Computed values

DFT-LDA gives hexagonal Ge1 Na6 Se1 (space group P$\bar{6}$m2, #187) a ΔE$_{f}$ of -0.37 eV atom⁻¹. Stillinger-Weber (force field) predicts that HgCdSeTe (space group Pmm2) has a V/N of 30.8 Å^3/atom.